## In2 Se3 (space group Cc, monoclinic)
r2SCAN meta-GGA results
total magnetic moment per atom: 0.00 μB/atom